Simulation summary

## non-crystalline In-Zn oxide of metal composition In:Zn = 1:2, Zn atom (bonded to 4 O; 3.39 Å from the defect) at an O vacancy (charge 0; the missing O was bonded to 1 In and 3 Zn; nearest metals Zn at 1.5 Å, Zn at 1.7 Å, Zn at 1.8 Å, In at 2.8 Å and In at 2.9 Å)
DFT-r2SCAN results
remark: such values missed their lab check; a learned potential made the glass
⁶⁷Zn quadrupole coupling constant (C_Q): 16.4 MHz
quadrupolar asymmetry: 0.56

## α-In<sub>2</sub>Se<sub>3</sub>-type monolayer of GaInSe<sub>2</sub>Te with Se-Ga-Te-In-Se stacking from the bottom, relaxed from a polar start, fourfold metal below and sixfold above
HSE06 on r²SCAN+rVV10 geometries results
remark: not checked against measurements; rough, as the gap is nearly or fully closed; another form is lower than the polar one
theoretical energy band gap: 0.03 eV